DFT results

According to PBEsol (partly with r2SCAN force constants) + T-matrix and Boltzmann transport, F_{i} in 4H-SiC (polytype 4H, defect charge -1, defect conc. 1E20/cm3, excl. free-carrier scattering, directional avg.) (remark: the same calculation in r2SCAN missed its lab check on dopants that give free carriers; the defect's scattering is probably a little low; from a small supercell, whose images affect the defect strongly) has a κ_lat(200 K) of 523 W/mK, a κ_lat(400 K) of 201 W/mK and a κ_lat(600 K) of 127 W/mK.